First-principles data

At the r2SCAN level, Sb on GaN (0001) shows a specific interface energy γi of 1.26 J/m2. At the r2SCAN level, a-HfSiO4 with a Hf3La overlayer (remark: a learned potential made the glass; this method failed a lab check: effective work function on HfO₂) shows an EWF of 3.747 eV.